Calculated properties

According to r2SCAN+rVV10, a neutral Sn atom on C's site in clean diamond(001)-2×1 (1.01 nm² supercell) (remark: this method missed its lab check; includes a rearrangement of the surface) has a third-layer segregation energy between the dimer rows, referenced to the ninth layer, negative if favourable of -4.42 eV, an E_seg(9→4), inter-row site, negative = favourable of -3.09 eV and an E_seg(9→4), site below a dimer row, negative = favourable of 1.64 eV.
According to RPBE//r2SCAN+rVV10, a neutral S atom on Si's site in clean antimony-terminated silicon (001) surface, 2×1 (2.36 nm² supercell) (remark: r2SCAN+rVV10 missed its lab check; includes a rearrangement of the surface; may include the trapping of the dopant's carrier) has a third-layer segregation energy between the dimer rows, referenced to the ninth layer, negative if favourable of -0.09 eV and an E_seg, 9th → 3rd layer, under a dimer row (negative if favorable) of -0.25 eV.